First-principles data

HfSTe, 2D sheet, in-plane strain: +2.25%, biaxial by r2SCAN (remark: doubtful) → electron affinity 5.26 eV
orthorhombic Na<sub>2</sub>TaNbO<sub>6</sub> [Pmm2] by MACE-MPA-0 (machine-learned potential) → ΔE relative to Pm 0.01 meV atom⁻¹